formula  symmetry  theory  result
ScTi2Zr2  P4/mbm, #127  r2SCAN  first-neighbor distance r(Ti–Ti) 2.79 angstrom; Zr–Ti nearest-neighbor distance 2.88 angstrom; Sc–Ti nearest-neighbor distance 3.10 angstrom
Ag2AlLa  P63/mmc, #194  r2SCAN  Ag–Al nearest-neighbor distance 2.73 angstrom; La–Ag nearest-neighbor distance 3.20 angstrom
Br8K3NiRb3  R-3m, #166  r²SCAN+U+rVV10  Ni–Br nearest-neighbor distance 2.63 angstrom; K–Br nearest-neighbor distance 3.22 angstrom; Rb–Br nearest-neighbor distance 3.35 angstrom
C16H17F3N2O2  P-1, #2  r²SCAN+rVV10  C–H nearest-neighbor distance 1.08 angstrom; C–O nearest-neighbor distance 1.23 angstrom; C–N nearest-neighbor distance 1.30 angstrom; first-neighbor distance r(N–N) 1.32 angstrom; first-neighbor distance r(C–C) 1.34 angstrom; C–F nearest-neighbor distance 1.35 angstrom